DFT results

YbCuPb in P63/mmc was studied in r²SCAN, where its interband ε2 (0.5 eV) equals 83, its interband ε2 (0.75 eV) equals 33, its interband ε2 (1 eV) equals 15, its interband ε2 (1.25 eV) equals 9.7, its interband ε2 (1.5 eV) equals 19 and its interband ε2 (2 eV) equals 18.

Cu2As4S3Cl2 in P2_1/m, no. 11 was studied in r2SCAN+rVV10, where its hole density of states mass equals 6.9 m_e, its effective density of valence states at 300 K equals 4.6e+20 per cm³ and its distance to the next valence band equals 0.00 eV.

Within r²SCAN, skutterudite Co2Ge3Te3 in R-3 is found to have a distance to the next valence band of 0.53 eV.

Cs2Ga2As2O7 in Imm2, no. 44 was studied in r²SCAN, where its volume equals 20 Å³/atom.